Crystal; Symmetry; System; Theory; Result
BaAuGe; P63/mmc; neutral Au-on-Ge antisite, 24-atom cell; HISS; mean density of states in a window of roughly ±0.4 eV centred on E_F 0.498 states/eV per atom
Ca3Cu7Zn2; C2/m; -; N12; mean density of states in a window of roughly ±0.4 eV centred on E_F 0.469 states/eV per atom
NbIrCu4 intermetallic; F-43m, No. 216; Nb_{Cu}^0, 24-atom cell; DFT-PBEsol; mean density of states in a window of roughly ±0.4 eV centred on E_F 0.503 states/eV per atom
BaIrRhP2 (barium iridium rhodium phosphide); I-4m2, No. 119; -; DFT-r2SCAN; mean density of states in a window of roughly ±0.4 eV centred on E_F 0.527 states/eV per atom
Ti8AlC4 (titanium aluminum carbide); I4/m, No. 87; -; HSE12s; mean density of states in a window of roughly ±0.4 eV centred on E_F 0.436 states/eV per atom
TiNbMo5 intermetallic; Fmm2, No. 42; Cr_{Mo} (site 4 of 5), 10% Cr; DFT-r2SCAN; mean density of states in a window of roughly ±0.4 eV centred on E_F 0.791 states/eV per atom
CaFe2C2 (calcium iron carbide); Fddd, No. 70; -; DFT-PBEsol; mean density of states in a window of roughly ±0.4 eV centred on E_F 0.364 states/eV per atom
Sr2MgIn7 intermetallic; P-4m2, No. 115; Zn_{In} (site 2 of 5), 1 in 28; r2SCAN+SOC; mean density of states in a window of roughly ±0.4 eV centred on E_F 0.264 states/eV per atom
B2Ca3GePd9; P-3, No. 147; Cd_{Ca} (12-fold site), 1 in 9; HSE03; mean density of states in a window of roughly ±0.4 eV centred on E_F 0.294 states/eV per atom
Ir5RhPt2Al8 intermetallic; Fmmm, No. 69; -; DFT-PBEsol; "mean density of states in a window of roughly ±0.4 eV centred on E_F 0.249 states/eV per atom; maximum zone-centre phonon frequency ω_max of the modelled cell 342.2 1/cm; mixing energy relative to Rh3PtAl4 and Ir3PtAl4 in the Pmmm structure 0.611 meV/atom"
BaPt4B4 (barium platinum boride); I4/m, No. 87; -; DFT-HSE06; mean density of states in a window of roughly ±0.4 eV centred on E_F 0.174 states/eV per atom
Fe3Rh4Cu; P4/mmm; Cd substituting for Cu, 1 in 4; DFT-r2SCAN; "mean density of states in a window of roughly ±0.4 eV centred on E_F 0.469 states/eV per atom; spin polarization P close to the Fermi level -27.60 %; total spin magnetic moment of the cell 54.16 μ_B; largest atomic spin magnetic moment 3.471 μ_B"
HfPtTe4 (hafnium platinum telluride); P-3m1, No. 164; Hf_{Te}^0 (next to 3 Hf), 24-atom cell; DFT-HSE06; mean density of states in a window of roughly ±0.4 eV centred on E_F 0.356 states/eV per atom
MgYIn intermetallic; P31m, No. 157; Mn_{Mg}, 1 in 9; SOGGA; "mean density of states in a window of roughly ±0.4 eV centred on E_F 0.434 states/eV per atom; spin polarization P close to the Fermi level -21.84 %; total spin magnetic moment of the cell 4.569 μ_B; largest atomic spin magnetic moment 3.758 μ_B"
Ti3AlC (titanium aluminum carbide); R-3m, No. 166; Cr_{Al}, 1 in 7; DFT-HSE06; mean density of states in a window of roughly ±0.4 eV centred on E_F 0.410 states/eV per atom
Sc4IrPd3 intermetallic; P4/mmm, No. 123; V_{Sc}^0 (next to 8 Pd and 6 Sc), 32-atom cell; HISS; mean density of states in a window of roughly ±0.4 eV centred on E_F 0.405 states/eV per atom
CHf2N5Nb4; P3m1, No. 156; -; r2SCAN+SOC; mean density of states in a window of roughly ±0.4 eV centred on E_F 0.298 states/eV per atom
Co3NiAl4; P4/mmm; -; DFT-PBEsol; "mean density of states in a window of roughly ±0.4 eV centred on E_F 0.502 states/eV per atom; largest atomic spin magnetic moment 0.000 μ_B"
Ta3B4; Immm; S substituting for B (3-fold site), 1 in 20; DFT-HSE06; mean density of states in a window of roughly ±0.4 eV centred on E_F 0.258 states/eV per atom
La3Ir7Pd2 intermetallic; C2/m, No. 12; Pt_{Ir} (6-fold site), 1 in 21; DFT-HSE06; mean density of states in a window of roughly ±0.4 eV centred on E_F 0.534 states/eV per atom
V3C (vanadium carbide); Cmcm, No. 63; -; r2SCAN+SOC; mean density of states in a window of roughly ±0.4 eV centred on E_F 0.523 states/eV per atom
Co2PdNi; P-6m2; Ga substituting for Ni, 25% Ga; DFT-r2SCAN; "mean density of states in a window of roughly ±0.4 eV centred on E_F 0.904 states/eV per atom; spin polarization P close to the Fermi level -67.39 %; total spin magnetic moment of the cell 18.2 μ_B; largest atomic spin magnetic moment 2.049 μ_B"
HfZr3MoC5 (hafnium zirconium molybdenum carbide); R3m, No. 160; O_{C} (site 3 of 5), 1 in 15; r2SCAN+D3(BJ); mean density of states in a window of roughly ±0.4 eV centred on E_F 0.239 states/eV per atom
Ti8GaC4 (titanium gallium carbide); C2/m, No. 12; Sc_{Ti} (site 2 of 2), 1 in 16; DFT-HSE06; mean density of states in a window of roughly ±0.4 eV centred on E_F 0.401 states/eV per atom